r2SCAN predicts that MnPd2Al4 [C2/m] has a N(E) within ~0.4 eV of E<sub>F</sub> of 0.359 states/eV per atom, a spin polarisation near the Fermi level of -9.17 % and a maximum atom-resolved spin moment of 3.607 μ_B. WC predicts that a Ge-on-Al substitution (Ge<sub>Al</sub>) in AlCo<sub>4</sub>Nb [F-43m] (on 1 of 4 sublattice sites) has a N(E) within ~0.4 eV of E<sub>F</sub> of 1.362 states/eV per atom, a spin polarisation near the Fermi level of -25.45 %, a net μ<sub>spin</sub> per cell of 7.517 μ_B and a maximum atom-resolved spin moment of 0.526 μ_B. HSE06 gives the SnIn<sub>2</sub>AgSr (100) surface [I4mm] (9.2 Å thick) a calculated bandgap energy of 0.00 eV. PBEsol+DMFT predicts that a neutral Ba vacancy (8-fold site) in Ba2Ti2O5 [P4/mmm] (36-atom cell) has a highest long-lived on-site d-electron moment in the paramagnetic (PM) phase of 0.231 μ_B and a max. d-shell μ<sub>inst</sub> of 1.291 μ_B. PBEsol gives a C-on-N substitution (C<sub>N</sub>) (next to 1 Mo and 5 Ta) in MoTa<sub>3</sub>N<sub>4</sub> [P2/m] (on 1 of 16 sublattice sites) a ΔE<sub>sub</sub> of 1.35 eV. r²SCAN+D3(BJ) predicts that a Sb-on-Se substitution (Sb<sub>Se</sub>) (site 2 of 2) in NbSe<sub>2</sub> [Cm] (on 1 of 24 sublattice sites) has a unit cell dimension a of 5.970 Å, a lattice parameter b of 3.446 Å, a unit-cell edge length c of 6.707 Å, a mean dopant-site bond length (CN = 3) of 2.899 Å and a change in average atomic volume of -0.153 %. PBEsol gives Mo<sub>8</sub>Ti [C2/m] a K<sub>0</sub> of 261 GPa. r2SCAN gives a neutral C antisite on the Mo site (C<sub>Mo</sub>) (site 1 of 2) in MoTiSiC<sub>3</sub> [P3m1] (periodic cell with 48 atoms) a mean radial displacement of the defect's first coordination shell (positive outward) of -0.363 Å and a maximum host-atom displacement of 0.402 Å. r2SCAN gives Ni3PdAu2Zn2 [Fmmm] a K<sub>0</sub> of 172 GPa. PBEsol+DMFT gives Sn<sub>4</sub>AuCo<sub>2</sub> [R-3m] a highest long-lived on-site d-electron moment in the paramagnetic (PM) phase of 0.127 μ_B, a max. d-shell μ<sub>inst</sub> of 1.346 μ_B and a m*/m<sub>band</sub> of 1.271. PBEsol predicts that the (100) surface of ScCoH3 [Cmcm] (5.2 Å film) has a WF of 3.49 eV. Hartree-Fock predicts that Se substituting for Bi (site 1 of 2) in Rb3KNa2Bi2 [P3m1] (1 in 8) has a net μ<sub>spin</sub> per cell of 1 μ_B and a maximum atom-resolved spin moment of 0.365 μ_B. WC predicts that MgZr2Sn [I4/mmm] (remark: doubtful: it includes the strain energy of another functional's geometry) has an enthalpy of formation of -0.36 eV/atom. r2SCAN predicts that Ni<sub>7</sub>CoGe<sub>4</sub> [Pm] has a unit cell dimension a of 5.111 Å, a lattice parameter b of 3.757 Å and a unit-cell edge length c of 7.190 Å. r²SCAN+rVV10 gives a nanosheet of InSnS<sub>2</sub>Br [P2<sub>1</sub>/m] (2 layers thick) a cleavage energy of 0.33 J/m². TASK predicts that hcp Ni [P63/mmc] has a N(E) within ~0.2 eV of E<sub>F</sub> of 1.831 states/eV per atom, a mean carrier speed at the Fermi energy of 2.222 10⁵ m/s, a spin polarisation near the Fermi level of -85.67 % and a maximum atom-resolved spin moment of 0.708 μ_B. As measured, Ni (fcc, Fm-3m) has an ordered moment of 0.6 μB (for Ni, 0 K, neutron diffraction). HSE06 predicts that NbHf<sub>4</sub>N<sub>5</sub> [I4/m] has a N(E) within ~0.2 eV of E<sub>F</sub> of 0.205 states/eV per atom. r²SCAN+rVV10 gives the Cr<sub>2</sub>Y<sub>2</sub>CSi<sub>2</sub> (100) surface [C2/m] (8.5 Å thick) (remark: doubtful: it includes the strain energy of another functional's geometry) a specific surface energy of 2.20 J/m². HSE12s predicts that Zr5Ge3 [P63/mcm] has a N(E) within ~0.4 eV of E<sub>F</sub> of 0.384 states/eV per atom. r2SCAN gives a neutral La antisite on the In site (La<sub>In</sub>) in In<sub>2</sub>Pd<sub>9</sub>La [P4/mmm] (periodic cell with 24 atoms) a mean radial displacement of the defect's first coordination shell (positive outward) of 0.063 Å and a maximum host-atom displacement of 0.122 Å. PBEsol gives the (001) surface of Eu5Pd2 [C2/c] (7.6 Å film) a net spin moment of 5.12 μ_B/atom. evGW0@r²SCAN predicts that a neutral Sb antisite on the P site (Sb<sub>P</sub>) (site 1 of 3) in ordered InP<sub>0.75</sub>Sb<sub>0.25</sub> [P1] (periodic cell with 32 atoms) has a calculated widest band gap in the vicinity of the Fermi level of 0.439 eV and a calculated ε(lowest unoccupied) − ε(highest occupied) of 0.439 eV. PBEsol predicts that a neutral missing In atom (v<sub>In</sub>) (4-fold site) in In<sub>4</sub>CdMgO<sub>8</sub> [C2/m] (periodic cell with 28 atoms) has a net μ<sub>spin</sub> per cell of 3 μ_B and a maximum atom-resolved spin moment of 0.638 μ_B. r2SCAN predicts that the RuPu (110) surface [Pm-3m] (7.0 Å thick) (remark: doubtful) has a WF of 3.18 eV. mBEEF predicts that AlV<sub>3</sub>Nb<sub>2</sub> [R-3m] has an enthalpy of formation of -0.14 eV/atom. r2SCAN predicts that TiZr<sub>2</sub>HfSi<sub>8</sub> [Amm2] has a unit cell dimension a of 7.271 Å, a lattice parameter b of 3.641 Å and a unit-cell edge length c of 14.50 Å. LDA predicts that a Bi-on-Sb substitution (Bi<sub>Sb</sub>) in Ba<sub>3</sub>SbO<sub>6</sub> [R-3] (on 1 of 4 sublattice sites) has a N(E) within ~0.4 eV of E<sub>F</sub> of 0.829 states/eV per atom. PBEsol predicts that the Zr<sub>5</sub>ScN<sub>6</sub> (010) surface [C2/m] (14.5 Å thick) (remark: doubtful) has a N(E) within ~0.2 eV of E<sub>F</sub> of 0.320 states/eV per atom. r2SCAN predicts that a Cl-on-O substitution (Cl<sub>O</sub>) in a sheet of TeO<sub>3</sub> (on 1 of 24 sublattice sites) (remark: doubtful) has a WF of 6.40 eV. r2SCAN gives an In-on-Ga substitution (In<sub>Ga</sub>) (2-fold site) in Ga<sub>9</sub>Ni<sub>2</sub>Sr [P6/mmm] (on 1 of 18 sublattice sites) (remark: doubtful: the cell's symmetry or starting geometry may have kept it from a lower structure) a mean dopant-site bond length (CN = 2) of 2.422 Å. PBEsol predicts that a sheet of ZrReS4 has a WF of 5.67 eV. PBEsol predicts that Mg<sub>4</sub>Co [Pm-3m] has a K<sub>0</sub> of 44 GPa.